{"formula": "CF4 on fluorinated rutile SnO2(110) (4.7 terminal F and 4.7 bridging F per nm²)", "case": "molecularly adsorbed at 0.78 per nm²", "xc": "r²SCAN+rVV10", "shortest nonbonded F···Sn distance between adsorbate F and surface Sn [angstrom]": 3.46, "maximum change in C–F bond length upon adsorption [angstrom]": 0.011}
{"formula": "4H-SiC", "case": "H interstitial defect neighboring antisite Si on the C sublattice, C site with quasi-cubic stacking, spin magnetic moments of 0 μB in the +1 charge state and 1 μB in the 0 charge state, with the 0 state in a metastable atomic configuration", "xc": "r²SCAN + one-dimensional multiphonon theory with HSE06 coupling", "remark": "one charge is never the lowest (negative U); from an extrapolated curve; such values missed their lab check badly, and real capture can be far faster", "σn(T = 300 K) for direct multiphonon capture of an electron at a defect of charge +1 [cm²]": 3e-14}
{"formula": "α-cristobalite SiO2(101) with 4.9 single silanols per nm²", "case": "band of the torsion of OH bonded to Si (mixed with the Hf-C stretch of CH3 bonded to Hf; one mode per cell) at the reacting site after the step O-H* + HfCp2Me2 → O-Hf(C5H5)2Me* + CH4, 1.6 nm² cell", "xc": "r²SCAN+rVV10", "remark": "not checked against measurements; the product may have lower forms", "surface-normal component of the infrared intensity per cell [km/mol]": 15}
{"formula": "wurtzite AlN", "sg": "P63mc", "case": "C on N's site next to Hf on Al's site, charge +1, spin 1/2, about C3v symmetry, nucleus: N with 4 Al at 1.90 to 1.95 Å, 5.09 Å from the atom with the most spin", "xc": "r²SCAN on HSE06 geometries", "remark": "in a test radical the isotropic part was over 25% off the all-electron value", "a_iso(¹⁴N) [MHz]": 0.65, "¹⁴N dipolar HFCC A_dip (A∥ = A_iso + 2A_dip) [MHz]": 0.54}
{"formula": "pristine Ru(0001)", "case": "C atom (bonded to 3 H and O; one of 3 alike) of intact adsorbed Si(nPr)(OMe)3, coverage 0.63 × 10¹⁴ cm⁻²", "xc": "r²SCAN+rVV10", "bond length d(C-H) [angstrom]": 1.09, "bond length d(C-O) [angstrom]": 1.45, "height z (z = 0 at the top heavy atom of the adsorbate-free surface) [angstrom]": 3.0}
{"formula": "Cu", "sg": "Fm-3m", "case": "ordered alloy with iridium at a site fraction x = 1/16 on the copper sublattice, neutral Im-3m Cu15Ir cell", "xc": "r2SCAN", "remark": "good to about 1 Å³", "(V_alloy − V_host) per Ir atom [Å3]": 3.5}
{"formula": "amorphous In-Ga-Zn oxide (In:Ga:Zn = 3:2:1)", "case": "Zn atom (neighbours O at 1.92, 1.95, 2.03, 2.05 and 2.37 Å; nearest metal Ga at 2.88 Å), defect-free, quenched sample 8", "xc": "HSE06 ΔSCF on r²SCAN geometries", "remark": "not checked against measurements; a learned potential made the glass", "Zn 2p core-level shift (CLS) from the mean Zn binding energy in the pristine film [eV]": -0.12}
{"formula": "theta-Al2O3", "sg": "C2/m", "case": "Mg dopant on an Al site neighboring a Mg dopant on an Al site, charge +1, spin 3/2, on the Al site with 4 O at a mean 1.77 Å and the Al site with 6 O at a mean 1.93 Å, about C1 symmetry, nucleus: Mg with 6 O at 1.96 to 2.12 Å, part of the defect, 2.06 Å from the atom with the most spin", "xc": "r²SCAN on HSE06 geometries", "CQ(²⁵Mg) [MHz]": 6.00, "net spin within the atom's Voronoi cell [electrons]": -0.004}
{"formula": "tetragonal (P42/nmc) HfO2 with Al on 6.25% of the cation sites and Nb on 6.25% of the cation sites", "case": "clamped to the polar phase's (001) plane at 0% biaxial strain, in its own lowest orientation, one quasi-random Hf28Al2Nb2O64 cell", "xc": "LDA", "remark": "the same calculation in r2SCAN+rVV10 missed its lab check; the tetragonal cell is distorted, and is tetragonal only on average", "relative energy (polar Pca2_1 film = 0) [meV per formula unit]": 35.2}
{"formula": "fluorinated monoclinic HfO2(001) with a bridging F density of 7.6 nm⁻², after HF adsorption at 3.8 nm⁻²", "case": "A = 1.05 nm² per surface cell", "xc": "HSE06//r²SCAN+rVV10", "remark": "the starting surface has a lower form", "vacuum level shift relative to the unmodified surface, referenced to the electrostatic potential deep in the slab [eV]": 0.25}
{"formula": "diffusion of the pair of substitutional Ag and a vacancy on Al sites along the Σ5 (210)[001] symmetric tilt grain boundary in L12 Al3Sc", "xc": "r2SCAN", "remark": "not checked against measurements", "ΔEm ([001]) [eV]": 0.92, "ΔEm ([1-20]) [eV]": 1.12, "minimum migration barrier over directions, relative to the bulk value [eV]": -0.19, "migration barrier in the easiest direction minus the bulk's, plus the segregation energy [eV]": -1.65}
{"formula": "aqueous cleavage of the Si-O bond of Si(OH)3-OC(O)CH3 (a cluster model of deposited SiO2) by water (helped by H3PO4)", "case": "1 M etchant, 3 more waters treated explicitly, associative channel", "xc": "B3LYP-D4/C-PCM", "remark": "this method missed its lab check", "rise in G at 25 °C evaluated between the same two points as the ωB97M-V barrier [kJ mol⁻¹]": 39.3}
{"formula": "ceria (CeO2)", "sg": "Fm-3m", "case": "Sc dopant on a Ce site, spin state with total moment 2 μB for defect charge +1 and 1 μB for defect charge 0", "xc": "HSE06 + one-dimensional multiphonon theory", "remark": "the same atoms are lower as another defect; the carrier changes its orbital on the way; from an extrapolated curve; other routes probably dominate; such values missed their lab check badly, and real capture can be far faster", "σn(T = 300 K) for direct multiphonon capture of an electron at a defect of charge +1 [cm²]": 2.3e-20, "σn(T = 150 K) for direct multiphonon capture of an electron at a defect of charge +1 [cm²]": 1.9e-21, "σn(T = 450 K) for direct multiphonon capture of an electron at a defect of charge +1 [cm²]": 1.7e-19, "nonradiative electron capture coefficient at room temperature, direct multiphonon emission, for a center initially in charge state +1 [cm³/s]": 1.3e-13, "thermal activation energy of σn near 300 K, electron capture at q = +1 [eV]": 0.12}
{"formula": "OsAl", "sg": "Pm-3m", "case": "K migration by the vacancy mechanism, on Os's site, paired with a vacancy of Os", "xc": "optB86b-vdW on r²SCAN geometries", "remark": "the same calculation in r2SCAN missed its lab check; an upper bound", "Q at fixed vacancy concentration [eV]": 2.34}
{"formula": "water-induced Si–Ge bond scission in aqueous Si(OH)2F-GeH3 (a molecular model of SiGe)", "case": "associative mechanism, in pure water, 3 extra water molecules treated explicitly", "xc": "ωB97M-V/C-PCM//B3LYP-D4", "remark": "this method missed its lab check; ωB97M-V's barriers for Ge and SiGe are far above those from measured etch rates", "overall free-energy barrier ΔG‡ (25 °C, largest climb from the reactants or any earlier minimum) [kJ mol⁻¹]": 78.7, "log₁₀(k_TST/s⁻¹) per bond (pure H₂O, 25 °C)": -1.0}
{"formula": "HfF4(100)", "case": "ligand transfer F* + AlCl(CH3)2 → Cl* + AlF(CH3)2, which hands Cl to a top Hf atom (originally bonded to 6 F), 1.52 nm² cell", "xc": "r²SCAN+rVV10", "remark": "not checked against measurements", "energy of the most strongly bound state found relative to the separated reactants [eV]": -2.04, "energy change from the most tightly bound state found to the separated products [eV]": 2.06}